Simulation summary

orthorhombic Cu8SiS6 was studied in the study of doping limits (r2SCAN, against HSE06's band edges), where its n-type doping limit below the conduction band minimum equals 1.17 eV, its EF − EV at the p-type doping limit equals 0.09 eV and its higher of the two doping limits, each measured into the gap from its band edge equals 1.17 eV.

Within r2SCAN+D4, monoclinic Zn8WP8Se7S16 in Cm, monoclinic is found to have a D_calc of 3.98 g/cm3 and a decomposition energy (negative if stable) of 184 meV atom⁻¹.